## amorphous HfO2 with 6.7 OH per nm², after replacing 3.3 OH per nm² by F, reaction OH(surface) + HF(g) → F(surface) + H2O(g), 1.20 nm² cell
RPA@PBEsol//r²SCAN+rVV10 results
remark: not checked against measurements; a rebuilt layer, which a real surface needn't reach; one patch of a glass that a learned potential made
mean reaction energy between zero coverage and this coverage: -0.50 eV

## Th at the coincidence interface of Ir(111) with Ta-terminated WC-type TaN(0001), one solute atom per 1.02 nm², matched at 16:13 surface cells, rotated by 13.9°, TaN strained by 2.7% and 2.7%
GGA-PBEsol results
remark: the same calculation in r2SCAN missed its lab check; an idealized interface, with no sites tried inside the TaN; the conductor would break within itself first
Rice-Wang change in cleavage work per impurity atom (negative when embrittling), impurity left on the TaN side of the cleaved interface: -0.62 eV

## amorphous multicomponent oxide with In, Ga and Zn cations in a mole ratio of 4:1:1, In atom (with a share of the trapped electrons; neighbours O at 2.09, 2.09 and 2.11 Å; nearest metal Ga at 2.61 Å; 2.21 Å from the defect) at an O vacancy holding one H (charge -1; as H on metal; the missing O was bonded to 3 In and 1 Ga; nearest metals In at 2.2 Å, In at 2.2 Å, Ga at 2.6 Å, In at 2.9 Å and In at 3.0 Å)
HSE06 on r²SCAN geometries results
remark: such values missed their lab check, which had only other elements; a learned potential made the glass; metals trap two of the electrons, and in HSE06 such forms are almost never as stable as charge +1; includes a lasting rearrangement of the glass
¹¹⁵In NQCC (C_Q): 181 MHz
asymmetry η_Q of the quadrupole coupling tensor: 0.65

## Ir(111)-(2×2)-O (θ = 1/4, fcc sites), surface Ir atom (bonded to 9 Ir, and to C of the adsorbate; 1.1 Å below the adsorbate-free surface's top heavy atom) beside intact adsorbed Ru(EtCp)2, adsorbed at an areal density of 0.98/nm²
r²SCAN ΔSCF on r²SCAN+rVV10 geometries results
remark: its lab check passed, but had no case like this; partly dissociated, with a bond stretched by over 18%
Ir 4f7/2 core-level binding energy (CLBE, Fermi-level reference, aligned to one measured peak): 60.48 eV
Ir 4f7/2 binding energy shift relative to the substrate peak: -0.33 eV
initial-state Ir 4f7/2 chemical shift referenced to the substrate signal: -0.51 eV
final-state component of the Ir 4f7/2 CLS (referenced to the substrate line): 0.18 eV

## the gas-phase dissociative electron attachment e⁻ + SiI(OMe)3 → Si(OMe)3⁻ + I
r²SCAN-D4//ωB97X-D3(BJ) results
remark: not checked against measurements
E_th (thermochemical, 0 K): 2.26 eV

## gas-phase reaction BH2(iBu) → BH + isobutane
CCSD(T)//PBE0-D3(BJ) results
remark: not checked against measurements
Δ‡H at 298 K (one step): 380.9 kJ/mol

## amorphous SiO2, one Ar atom, at one cell's bottleneck, in a ring of 7 Si and 7 O atoms, centred 2.2 Å from the nearest atom of the undisturbed glass, closest contact Ar to O 2.57 Å
r²SCAN+rVV10 results
remark: a learned potential made the glass
length of the jump through the saddle point: 4.2 Å
largest net atomic displacement in the glass network on barrier crossing: 0.2 Å
energy barrier for that single jump from its higher-energy side at coarser settings: 0.96 eV
single-jump E_a from the more stable side (coarser settings): 1.36 eV

## bare Mo(110), surface Mo atom (bonded to 10 Mo, and to O of the adsorbate; level with the adsorbate-free surface's top heavy atom; one of 3 alike) beside intact adsorbed OH, coverage 0.89 per nm²
RPBE ΔSCF on r²SCAN+rVV10 geometries results
Mo 3d5/2 core-level binding energy (CLBE, Fermi-level reference, aligned to one measured peak): 227.81 eV
Mo 3d5/2 binding energy shift relative to the substrate peak: -0.08 eV

## layered hexagonal (held flat) Al0.67Sc0.33N with Ga on 33.3% of the cation sites, stress-free, one quasi-random Sc16Al16Ga16N48 cell
r²SCAN+rVV10 results
remark: not checked against measurements
energy relative to the wurtzite phase: 149.6 meV per formula unit

## amorphous Ga2O3, Ga atom (bonded to 4 O; to 6 O without the defect; 2.93 Å from the defect) at interstitial H (charge +1; as a hydroxyl; nearest metals Ga at 2.5 Å, Ga at 2.6 Å, Ga at 2.9 Å, Ga at 3.0 Å and Ga at 3.3 Å)
r²SCAN results
remark: not checked against measurements; a learned potential made the glass; without the cell's charged background, about 0.2 eV higher per unit of positive charge; with the core hole its sign may differ
initial-state Ga 1s core-level binding energy shift relative to the Ga average in the defect-free film: -0.12 eV
Ga 1s binding energy shift in the initial-state approximation, relative to the same atom without the defect: 0.37 eV

## Zn in place of one Si atom 0.6 Å below the Co/Si-terminated CoSi(100) surface
BEEF-vdW on rescaled rev-vdW-DF2 geometries results
remark: the same calculation in rev-vdW-DF2 missed its lab check on pure metals
impurity segregation energy, E(this site) − E(same site type 4.4 Å deep): -0.27 eV

## 4H-silicon carbide (space group P6_3mc, hexagonal), P-H pair (P_Si–H_i), Si k-site, spin moment 0 μB at q = +2, 1 μB at q = +1, not the ground-state structure at q = +1 but a metastable one
r²SCAN results
remark: one charge is never the lowest (negative U); it has rearranged away from the named sites; the pair isn't bound at some charges; one vibration describes it poorly; from an extrapolated curve; such values missed their lab check
S_HR in charge state +1, from the geometry of charge state +2: 16

## reaction Sc(CH3)Cp2* + H* → ScCp2* + CH4* on Al/Sc-terminated Al3Sc(111)
harmonic transition-state theory on r²SCAN+rVV10//rev-vdW-DF2 results
remark: the same calculation in rev-vdW-DF2 missed its lab check on barriers; the barrier may be far too high, as the path may not begin at the reactant's lowest pose
log10 of the site-normalized forward rate constant in s⁻¹ at unit coverages, 200 °C: -1.5
log10 of the site-normalized forward rate constant in s⁻¹ at unit coverages, 300 °C: 1.3
log10 of the site-normalized forward rate constant in s⁻¹ at unit coverages, 400 °C: 3.2
log₁₀(k_−1/s⁻¹), reverse step, per site with θ = 1 for each reacting adsorbate, T = 300 °C: -2.4

## chlorine-on-oxygen substitutional defect in amorphous indium-gallium-zinc oxide (In:Ga:Zn molar ratio of 1:2:1), O site originally coordinated by three Zn at 1.93, 1.94 and 2.01 Å and one Ga at 2.02 Å
HSE06 (relaxed in HSE06) results
remark: a learned potential made the glass; not checked against measurements; one site in one model
energy change on filling the oxygen vacancy from ½Cl2 (charge 0 before and +1 after, Fermi level at the conduction band edge, negative if favourable): -2.57 eV
energy change on filling the oxygen vacancy from ½Cl2 (charge +2 before and +1 after, Fermi level at the conduction band edge, negative if favourable): -2.42 eV

## shorted BaTiO3-based FeCAP (P4mm phase, (001) orientation) with Pt(001) electrodes, 17 cation planes thick, ending in TiO2, fcc Pt strained to fit the film, abrupt single-domain model
LDA on r²SCAN+rVV10 geometries results
remark: not checked against measurements; carriers spilled into the film in r2SCAN+rVV10, so barriers and fields reflect a pinned band edge, not the interface
electric field in the film perpendicular to the interfaces (positive in the polarisation direction): -1.6 MV/cm

## BMe3 adsorbed on bare RuAl(110), molecularly adsorbed at 1.00 per nm²
rev-vdW-DF2 results
remark: the same calculation in r2SCAN+rVV10 missed its lab check
adsorbate binding energy E_b (more negative = stronger binding): -1.05 eV

## Hf0.5Zr0.5O2:C (Pca2₁, C on 3.12% of cation sites), zero external stress, random alloy modelled by one Zr16Hf15CO64 SQS
LDA results
remark: not checked against measurements
average ion-clamped dielectric constant ε_∞: 5.25

## the Σ3 (55-1)/(117)[1-10] asymmetric tilt grain boundary in diamond-cubic Ge
r²SCAN results
remark: may depend on the cell's size
largest interstitial void radius, measured to the nearest nucleus: 3.06 Å

## α-alumina (space group R-3c, rhombohedral), Cd-for-Al substitution (CdAl), spin magnetic moments of 1 and 0 μB in charge states 0 and -1, respectively
HSE results
total mass-weighted distortion ΔQ (0/-1): 1.81 amu^½ Å
largest atomic displacement between the 0 and -1 charge states: 0.14 Å

## amorphous InGaZnO4, In atom (with a share of the trapped electrons; neighbours O at 2.20, 2.20, 2.21 and 2.29 Å; nearest metal Zn at 2.64 Å; 1.67 Å from the defect) at an O vacancy (charge 0; the missing O was bonded to 1 In, 1 Ga and 2 Zn; nearest metals In at 1.7 Å, Zn at 1.9 Å, Zn at 2.1 Å, Ga at 2.6 Å and In at 3.3 Å)
HSE06 ΔSCF on r²SCAN geometries results
remark: not checked against measurements; a learned potential made the glass
In 3d core-level binding energy shift relative to the In average in the defect-free film: -0.80 eV

## Cl⁺ fragment ion production via e⁻ + NbOCl3 → NbOCl2 + Cl⁺ + 2e⁻ in the gas phase
B2GP-PLYP-D3(BJ)//ωB97X-D3(BJ) results
remark: not checked against measurements
E_th (thermochemical, 0 K): 17.44 eV

## slab model of the monoclinic Hf0.5Zr0.5O2 (100) surface (P21/c, free-standing, 6 cation layers), alternating Hf and Zr planes, 1 HCl adsorbed per 27 Å² cell on each surface
one-shot HSE06 on r²SCAN+rVV10 orbitals and geometries results
remark: not checked against measurements; sensitive to the arrangement of H; the k-mesh can miss a band edge
E_EA from the bulk CB edge on the high-vacuum-level side of the film: 4.00 eV
electron affinity χ of the lower-E_vac face, referenced to the bulk conduction band minimum: 3.96 eV

## the aqueous cleavage of the Si-Si bond of SiH2(SiH3)-SiH3 (a cluster model of silicon) by HF with acetic acid, 3 further explicit waters, etchant at 1 mol/L, its parts already together, associative path
PBE0-D3(BJ)/SMD//B3LYP-D4 results
remark: this method missed its lab check; the change with temperature is unreliable
common logarithm of the transition-state theory (TST) rate per bond per second with 1 molar pre-associated etchant at 80 °C: -4.5

## a-Al2O3 on a-Si3N4, O atom (bonded to 3 Al at 1.77 to 1.89 Å; 4.1 Å into the amorphous Al2O3 from the interface) in a stack
PBEsol ΔSCF on HSE06 geometries results
remark: atoms' shifts narrowly missed their lab check; one small model of the interface
core-level shift (CLS) of O 1s from its mean binding energy at interior sites of the amorphous Al2O3: 0.07 eV
initial-state ΔBE(O 1s) vs. mean line in the a-Al2O3 interior: 0.04 eV
final-state (relaxation) component of the O 1s chemical shift referenced to the mean peak position inside the amorphous Al2O3: 0.03 eV